LiHfW3S8 in P63/mmc, No. 194 by r2SCAN meta-GGA => ΔHf -1.09 eV atom⁻¹